Calculated properties

Task: estimate the rVV10 result for trigonal Mo2S2SeTe (P3m1) (remark: without LO-TO splitting).
Answer: highest phonon wavenumber at q = 0 (without LO–TO splitting) 407 1/cm

Task: estimate the PBE result for W4Ge3Si5 (Cm).
Answer: a 8.017 Å, b lattice parameter 4.632 Å, c lattice constant 9.267 Å, calculated density 10.55 g/cm3, average nearest-neighbor distance ⟨dNN⟩ 2.624 Å and β (conventional cell) 90.01 °

Task: estimate the PET-OMAD-S (machine-learned potential) result for orthorhombic Au2CuSn3 (Cmc2_1).
Answer: volume 21.1 A^3/atom

Task: estimate the PET-OMat-S (machine-learned potential) result for monoclinic In4GaAlSb6 (Pm) (remark: without LO-TO splitting).
Answer: highest phonon wavenumber at q = 0 (without LO–TO splitting) 282 1/cm

Task: estimate the PBEsol result for rhombohedral NaLiHfMoO6 (R3).
Answer: calculated density 5.806 g/cm3, average nearest-neighbor distance ⟨dNN⟩ 1.974 Å, a 5.389 Å, c lattice constant 13.66 Å and mean Hf-site bond distance (CN = 3) 1.984 Å

Q: What does PBE give for Mg5Zn3Se8 (R3m)?
A: The formation energy per atom is -0.86 eV per atom.

Task: estimate the GFN1-xTB (tight binding) result for trigonal AlB3N3As (P3m1).
Answer: theoretical E_gap 0.00 eV

Q: What does HSE06@PBE give for cubic PbSiO3 (Pm-3m)?
A: The theoretical E_gap is 2.45 eV.

Q: What does PBE give for MgSnAs2 (R3m) (+1.5% uniaxial strain along [0001])?
A: The elastic strain energy is 1.227 meV atom⁻¹ and the σ (uniaxial, tension positive) is 0.918 GPa.

Task: estimate the CHGNet 0.3.0 (machine-learned potential) result for tetragonal ZnSiP2 (I-42d) (at the lattice parameters of ZnGeP2).
Answer: Voigt–Reuss–Hill shear modulus 10.32 GPa, isotropic Young's modulus in the Voigt–Reuss–Hill (VRH) scheme 28.37 GPa, elastic stiffness constant C11 53.47 GPa, elastic stiffness constant C12 35.67 GPa, elastic stiffness constant C13 31.11 GPa and elastic stiffness constant C33 41.25 GPa

Task: estimate the PET-MAD-S 1.6+D3(BJ) (machine-learned potential) result for tetragonal WSe3 (P4/ncc) ((001)-plane biaxial strain: -1%) (remark: doubtful: it relaxed to a cell whose proportions differ from the given one's by over 8%).
Answer: volume 27.2 A^3/atom

Q: What does WC give for orthorhombic MoFePt2 (Pmmm)?
A: The magnetic moment per atom is 0.00 μ_B/atom.

Task: estimate the HSE06@PBE result for HfZrO4 (Pc) (-0.5% biaxial strain in the (010) plane).
Answer: theoretical minimum vertical band gap 5.767 eV

Experiment gives Si0.5Ge0.5 (alloy, amorphous) an optical gap of 1.43 eV (film, hydrogenated a-Si,Ge:H, about 50 at.% Ge, magnetron sputtered, Tauc plot).
Task: estimate the WC result for trigonal SiGe (P3m1) (+1.5% biaxial strain in (0001), no Poisson relaxation).
Answer: theoretical E_gap 0.46 eV

Q: What does PBE give for rhombohedral Mg2CdZn5Se8 (R3m)?
A: The hole eff. mass (directional harmonic avg.) is 0.433 m₀.

Q: What does PET-MAD-S 1.6 (machine-learned potential) give for Mg2ZnS2Se (Cm)?
A: The formation energy per atom is -1.38 eV per atom.

Task: estimate the PBE result for orthorhombic TlCuO (Cmcm) (remark: doubtful: it relaxed to a cell whose proportions differ from the given one's by over 8%).
Answer: formation energy per atom -0.49 eV per atom

Q: What does PET-OMAD-S (machine-learned potential) give for NiAs-type MoN (P63/mmc) (-2% uniaxial strain along [1-100])?
A: The elastic strain energy is 5.124 meV atom⁻¹ and the σ (uniaxial, tension positive) is -9.263 GPa.

Task: estimate the rev-vdW-DF2 result for trigonal GaAlNAs (P3m1) (+4.5% uniaxial deformation along [1-100], cell otherwise fixed).
Answer: density of states within about 0.2 eV of the Fermi energy 0.132 states/eV per atom and σ (uniaxial, tension positive) 4.348 GPa

Measurements on unstrained InF3 (R-3c) find a band gap of 8.2 eV.
Task: estimate the HSEsol result for cubic InF3 (Pm-3m) (at the lattice parameters of ScF3).
Answer: theoretical E_gap 6.29 eV

Task: estimate the GFN1-xTB (tight binding) result for rhombohedral InGaN2 (R-3m) (pressure: 8 GPa) (remark: without LO-TO splitting).
Answer: highest phonon wavenumber at q = 0 (without LO–TO splitting) 389 1/cm

As measured, unstrained NbN (WC type, P-6m2) has a = 2.95, c = 2.772 Å (N-deficient, NbN0.80-NbN0.90). As measured, unstrained NbN (phase not stated) has a density of 8.4 g/cm³ (298 K).
Task: estimate the PBE result for WC-type NbN ((11-20)-plane biaxial strain: +0.75%).
Answer: a 2.973 Å, c lattice constant 2.903 Å, calculated density 8.037 g/cm3, average nearest-neighbor distance ⟨dNN⟩ 2.241 Å, minimum first-shell coordination distance d_min of N 2.241 Å and maximum distance from N to its first-shell neighbors 2.250 Å

Q: What does PBE give for GeSiN2O (P21)?
A: The conduction-band effective mass is 0.42 m₀.

Q: What does PBE+D3(BJ) give for tetragonal Al2AsP (P-4m2)?
A: The volume is 21.5 A^3/atom.